{"compound": "Fe3LaSr2O9", "space_group": "No. 164", "method": "r²SCAN+U", "O 2p PDOS per atom integrated over occupied states": 5.1, "barycentre of the filled part of the O 2p band referenced to the valence band edge Ev [eV]": -2.55}
{"compound": "Eu2Te4O11", "space_group": "No. 15", "method": "DFT (r2SCAN)", "Te 5p PDOS per atom integrated over occupied states": 1.9, "barycentre of the filled part of the Te 5p band referenced to the valence band edge Ev [eV]": -4.26, "O 2p PDOS per atom integrated over occupied states": 4.9, "barycentre of the filled part of the O 2p band referenced to the valence band edge Ev [eV]": -2.59}